AgMnSe2(11-20) slab [P-3m1, trigonal], 7.5 Å thick; HSE12; magnetic moment per atom: 1.00 μ_B/atom
CaLaAuGe [F-43m, cubic], neutral native Ge interstitial, simulation box of 32 atoms; DFT-HSE06; electronic density of states near the Fermi level (within about 0.4 eV): 0.282 states/eV per atom
Hf4Ta4MnRu7 [P-43m]; DFT-r2SCAN; mass density: 14.24 g/cm3; nearest-neighbor distance averaged over all atoms: 2.738 angstrom; unit-cell parameter a: 6.355 angstrom; mean Mn–neighbor distance (8 nearest neighbors): 2.728 angstrom; mean Ru–neighbor distance (8 nearest neighbors): 2.755 angstrom
Pt2Cu, (0001) thin film, thickness ~13 Å, Pd replacing the outermost Pt atoms; DFT (LDA); electronic density of states near the Fermi level (within about 0.2 eV): 0.969 states/eV per atom
Ru3PtPd2Si3 [Pm], neutral Si-on-Pd antisite (3-fold site), 36-atom cell; DFT-r2SCAN (remark: doubtful: the cell, or its vacuum, may be too small for this result); electronic density of states near the Fermi level (within about 0.4 eV): 0.597 states/eV per atom
BaAgCuSb2, (100) film, about 7 Å thick (on the ordered crystal's own axes), with Au for the outermost Cu; HISS; vacuum work function: 4.26 eV
W2MoVS8 [Imm2, orthorhombic], neutral vacancy on the S sublattice (site 4 of 4), simulation box of 24 atoms; optB88-vdW; electronic density of states near the Fermi level (within about 0.4 eV): 0.286 states/eV per atom; electron spin polarization in an energy window around EF: -2.54 %; total spin moment ms of the cell: 0.629 μ_B; maximum site-projected spin moment: 0.371 μ_B
V5Au [Cmmm, orthorhombic]; MACE-MPA-0 (machine-learned potential); V/N: 14.1 Å³/atom
CrCdO6I(11-20) slab [P312, trigonal], 5.1 Å thick; DFT-HSE06 (remark: not the ground state); ionization potential: 7.14 eV
InGa2Te3, neutral vacancy on the Te sublattice (site 2 of 6) in a sheet, simulation box of 36 atoms; DFT-HSE06 (remark: doubtful); ionization potential: 5.45 eV
V2O5 [P21/c, monoclinic], N substituting for O (site 3 of 3), doped with 5% nitrogen; rVV10; unit-cell parameter a: 5.120 angstrom; b-axis lattice constant: 5.546 angstrom; length of lattice vector c: 8.052 angstrom; mean distance between the dopant and its 2 nearest neighbours: 1.818 angstrom; ΔV_atom/V_atom: 1.806 %
Nb2Pt9Au [P4/mmm, tetragonal], neutral antisite Au on the Nb sublattice, simulation box of 24 atoms; r²SCAN+SOC; electronic density of states near the Fermi level (within about 0.4 eV): 0.732 states/eV per atom
BeZn3Se4 [P-43m, cubic], S substituting for Se, 1/16 substitution; r²SCAN+D4; substitutional energy: -0.41 eV
Cu2PSe4 [I-42m, tetragonal]; DFT (LDA); electronic density of states near the Fermi level (within about 0.2 eV): 0.826 states/eV per atom
Ba3Mg2Al7 [C2/m, monoclinic], neutral vacancy on the Mg sublattice, 36-atom supercell, referenced to the pure elements; DFT-r2SCAN (remark: doubtful); E_f: 1.00 eV
Mg4Sn3Ge3O16 [P3m1, trigonal], neutral vacancy on the Mg sublattice (site 2 of 4), simulation box of 26 atoms; MN15-L; total spin moment ms of the cell: 2 μ_B; maximum site-projected spin moment: 0.388 μ_B